mBJ predicts that Ba2KSbO (P4/mmm) has a harmonic average of the effective mass of holes over crystal directions of 0.379 m0.
DFT-LDA predicts that Al6P3As2Sb (P3m1) has a harmonic average of the effective mass of holes over crystal directions of 0.278 m0.